Computed values

Compound	Symmetry	System	Functional	Remark	Result
monoclinic AlSc$_{2}$N$_{3}$	C2/c, #15	-	HSE06	-	computed band gap 1.64 eV
HfNiAl5	P4/mmm	-	PET-OMat-S (machine-learned potential)	-	lowest optical phonon at the zone centre (negative if imaginary) 135.2 cm⁻¹
tetragonal Ru$_{2}$TiMg	P4/mmm, #123	-	PBEsol	-	bulk modulus 164 GPa
tetragonal ZnSiSb$_{2}$	I-42d, #122	ε$_{biax}$ = +0.5% in the (100) plane	HSE06	-	lattice constant c 12.00 Å; density 5.043 g/cm³; mean distance to the nearest neighbour 2.608 Å; shortest distance from Zn to its first shell of neighbours 2.649 Å; longest distance from Zn to its first shell of neighbours 2.650 Å; strain normal to the (100) plane -0.449 %
BiGaO3	Cm	-	HSE06	-	lattice constant a 5.264 Å; lattice constant b 5.232 Å; lattice constant c 4.793 Å; density 8.233 g/cm³; mean distance to the nearest neighbour 1.948 Å; β of the conventional cell 93.33 °
hexagonal SbCu	P6$_{3}$/mmc, #194	-	optB88-vdW	-	volume 20.2 Å³/atom
monoclinic Cd$_{2}$Na$_{2}$Cs$_{2}$Te$_{3}$Se	C2, #5	-	PBEsol	doubtful	mean electronic relative permittivity 6.038; long-wavelength refractive index (mean over directions) 2.457
rhombohedral InZr$_{2}$N	R3m, #160	-	PBEsol	-	density of states within about 0.2 eV of the Fermi level 0.440 states/eV per atom; mean Fermi velocity 3.832 10⁵ m/s; shear modulus (Hill average) 84.80 GPa; Young's modulus (Hill average) 212.3 GPa; elastic constant C11 258.3 GPa; elastic constant C12 73.60 GPa
trigonal BiMgCsBr$_{6}$	P312, #149	-	r²SCAN	-	lowest optical phonon at the zone centre (negative if imaginary) 27.55 cm⁻¹; mean electronic relative permittivity 3.087; long-wavelength refractive index (mean over directions) 1.757; birefringence (extraordinary less ordinary index) -0.176
ZrTi2HfO8	Cmmm	on the lattice of ZrTi2GeO8	HSE06	-	mean distance to the nearest neighbour 1.932 Å; mean distance from the Hf site to its 6 nearest neighbours 2.018 Å
cubic WVNb$_{2}$	Fm-3m, #225	-	PBEsol	without LO-TO splitting	highest zone-center phonon 252 cm-1
ScAsSe3	P21/m	-	PET-OMAD-S+D3(BJ) (machine-learned potential)	-	formation energy -0.88 eV/atom